Simulation summary

CaV2O5 (Pmmn) by r2SCAN+U -> highest magnetic moment on any atom 0.71 μ_B, J_s 0.00 T, energy of the lowest non-ferromagnetic order relative to the ferromagnetic state -15 meV per magnetic atom
orthorhombic PdFe2 (Immm) by r2SCAN -> enthalpy of formation -0.05 eV atom⁻¹
tetragonal Sn2Au2MgLi (P-4m2), wavelength: 633, thickness: 10 by PBEsol -> minimum ħω_p over polarizations 6.21 eV, ω_p,mid/ω_p,max (principal values) 1, energy width ΔE of the transparent range above the lowest plasmon resonance 0.00 eV, spectral reflectance at 633 nm 80 %, localised surface plasmon Q factor (−ε_1/ε_2) for 633 nm light 2.32, color coordinate L* 81
monoclinic germanium oxide (P2/m), (301) slab by r2SCAN -> surface energy 1.06 J/m^2
tetragonal Cu4CaP2 (P42/mnm) by G0W0 from r2SCAN -> hot-electron lifetime at 2 eV (G0W0) 10.6 fs, electron inelastic mean free path λ at 2 eV in the G0W0 approximation 6.9 nm, electron inelastic mean free path λ at 5 eV in the G0W0 approximation 1.5 nm, hot-hole lifetime at 2 eV (G0W0) 8.5 fs, inelastic scattering length of holes at 2 eV in the G0W0 approximation 2.5 nm
sulvanite NbCu3Te4, temperature: 300 by r2SCAN -> κ_ph ∥ c (300 K, BTE, r2SCAN) 5.05 W/m-K
rhombohedral Mg17Y2 (R-3m) by r2SCAN -> pressure coefficient of the highest zone-center phonon frequency 10.99 cm⁻¹ per GPa, −∂ln ω/∂ln V of the highest-frequency phonon at Γ 1.31, pressure coefficient of the highest-frequency Raman mode 10.17 cm⁻¹ per GPa, smallest zone-centre mode Grüneisen parameter γ_i (ω > 50 cm⁻¹) 0.46, hydrostatic bulk modulus 41 GPa
trigonal discandium carbide (P-3m1) by r2SCAN -> calculated E_g 0.00 eV
cubic Nb2Ti2Cu3O12 (Pn-3) by r2SCAN+U -> shear modulus μ 113 GPa, Young's modulus 292 GPa
Mg6Be24Se25S5 (Pm) by HSE06 -> calculated minimum direct band gap 2.17 eV
orthorhombic nitrosyl tetrafluoroborate (P212121) by HSE06+D3 -> cell volume per atom 12.2 Å³ per atom
FeZn3 (R-3m) by r2SCAN -> shear modulus μ 56 GPa, Young's modulus 144 GPa